Computed values

With a mean-field microkinetic model on r2SCAN+rVV10//rev-vdW-DF2 (worse than guessing on published processes), we obtain for thermal ALD of Mo on Mo(110) from MoOCl4, then O2, then NH3 (doses: 10 Pa for 2 s then 100 Pa for 10 s then 100 Pa for 10 s, with 5 s purges) (remark: this model missed its lab check; saturation is unsure, as dense layers rebuild the surface; no growth of Mo, with solid MoO2 favoured; that may be false, as this functional puts deposition too far uphill) a net Mo growth per cycle (100 °C) of 0.00 atoms/nm², a net Mo growth per cycle (200 °C) of 0.00 atoms/nm², a net Mo growth per cycle (300 °C) of 0.00 atoms/nm² and a net Mo growth per cycle (400 °C) of 0.00 atoms/nm².